DFT results

## (110)-oriented germanium in which every top surface atom carries one H atom, etch step (*Ge)(*GeH)2GeBr + H2O(g) → (*Ge)(*GeH)GeBr(OH) + *GeH2 (H2O breaking the Ge-Ge chain bond), 1.36 nm² surface cell
r2SCAN+rVV10 results
ZPE correction to the activation energy from the adsorbed state: -0.11 eV
ZPE correction to the transition-state energy relative to the separated reactants: -0.07 eV
zero-point contribution to the adsorption energy of the reactant: 0.04 eV
zero-point vibrational energy (ZPVE) contribution to the reaction energy from isolated reactants to product: 0.01 eV

## fluorinated alpha-Al2O3(0001), 15.3 F/nm², ligand transfer F* + BI3 → I* + BFI2, which hands I to a top Al atom (originally bonded to 3 O and 3 F), 1.37 nm² surface cell
r2SCAN+rVV10 results
zero-point correction to the activation barrier from the adsorbed state: -0.02 eV
zero-point energy correction to the transition-state energy, relative to the separated reactants: -0.02 eV
zero-point energy contribution to the adsorption energy prior to reaction: 0.01 eV